{"compound": "ZrSiO4", "space_group": "I41/amd", "system": "F on O's site next to N on O's site, charge -1, spin 1/2, about Cs symmetry, nucleus: O with 1 Si at 1.61 Å and 2 Zr at 2.19 to 2.21 Å, 2.21 Å from the atom with the most spin, mean of 2 alike", "method": "r2SCAN on HSE06 geometries", "remark": "this charge is never the stable one; the sign means little, as η is near 1", "¹⁷O NQCC [MHz]": -2.53}
{"compound": "zinc-blende AlP", "system": "Hᵢ center, net charge -1 per defect, number density 1 x 10^20/cm^3, scattering by free charge carriers excluded", "method": "HSE06 (partly with r2SCAN force constants) + T-matrix and Boltzmann transport", "remark": "the same calculation in r2SCAN missed its lab check on dopants that give free carriers; the defect's scattering is probably a little low; rough, as an atom is too loosely held to be harmonic", "relative reduction in κph (300 K) [%]": 57, "added lattice thermal resistivity Δ(1/κL) at 300 K [m K/kW]": 13}
{"compound": "N2 Ta1 Ti1", "space_group": "I4₁/amd", "system": "Au diffusing by the vacancy mechanism, ordered compound, not a random alloy, X_N–V_N pair (X = migrating atom)", "method": "optB86b-vdW on r2SCAN geometries", "remark": "the same calculation in r2SCAN missed its lab check; diffusion in real samples may be far faster", "Ea for diffusion, equilibrium cv, vs. N₂ [eV]": 4.77}
{"compound": "the reaction Co(Me-amd)2* → Co(Me-amd)* + Me-amd* on Si-terminated CoSi2(111) precovered with 16.1 Si per nm²", "system": "1.49 nm² cell, Me-amd: N,N'-dimethylacetamidinate", "method": "harmonic transition-state theory on RPBE//rev-vdW-DF2", "remark": "the saddle has no imaginary mode on a rigid slab; may be too fast, as any rise to the separated fragments isn't counted", "log10 of the forward rate constant in s⁻¹ at 200 °C": 7.1, "log10 of the forward rate constant in s⁻¹ at 300 °C": 8.1, "log10 of the forward rate constant in s⁻¹ at 400 °C": 8.8, "log10 of the reaction probability per gas-surface collision at 300 °C": -2.3}
{"compound": "amorphous In-Ga-Zn oxide (In:Ga:Zn = 3:2:1)", "system": "Ga atom (bonded to 4 O; 3.45 Å from the defect) at interstitial H (charge -1; as H on metal; nearest metals Zn at 1.7 Å, In at 2.0 Å, Ga at 3.0 Å, In at 3.3 Å and Zn at 3.4 Å)", "method": "LAK on r2SCAN geometries", "remark": "such values missed their lab check; a learned potential made the glass; usually not the lowest form at this charge; includes a lasting rearrangement of the glass", "gallium-71 quadrupolar coupling C_Q [MHz]": -21.8}
{"compound": "freestanding (001)-oriented tetragonal Hf₀.₅Zr₀.₅O₂ (P42/nmc) thin film with a thickness of 2 cation layers", "system": "indexing cell: 3.6 × 3.6 × 5.2 Å, cation order: alternating Hf/Zr planes, H₂O coverage: 2 per 26 Å² cell on each face", "method": "r2SCAN on r2SCAN+rVV10 geometries", "remark": "the same calculation in r2SCAN+rVV10 missed its lab check; it may have no barrier to the lower form; only metastable", "γ_surf (mean of both faces, relative to the crystal and free H2O at 0 K) [J m⁻²]": -0.02}
{"compound": "Si dangling bond (backed by three C) with added SH near the interface of Al2O3 on 4H-SiC(0001)", "system": "0.9 Å into the 4H-SiC from its (0001) silicon-face interface with Al₂O₃ (interface 1)", "method": "HISS", "remark": "one site in one model; the site was built around H, so may be tight; a lower structure may be missing; the passivant also bonds to other atoms; a nearby site is lower; a lower state of another sort isn't counted; its depth differs with its charge; not checked against measurements", "binding energy (positive if bound) relative to a free SH radical, charge 0 before and after [eV]": 1.38, "binding energy (positive if bound) relative to a free SH radical (Fermi level at mid-gap of 4H-SiC) [eV]": 1.25, "binding energy (positive if bound) relative to a free SH radical (Fermi level at the CBM of 4H-SiC) [eV]": 0.71}
{"compound": "m-HfO₂", "system": "F_O–In_Hf center, charge +1, spin 1/2, on the O site with 3 Hf at a mean 2.08 Å, about C1 symmetry, nucleus: Hf with 7 O at 2.04 to 2.20 Å, 2.14 Å from the atom with the most spin", "method": "DD-PBE0 on HSE06 geometries", "remark": "the isotropic part lacks core polarization", "A_iso(¹⁷⁷Hf) [MHz]": -18.2, "axial part (A∥ − A_iso)/2 of the ¹⁷⁷Hf hyperfine tensor [MHz]": -0.72}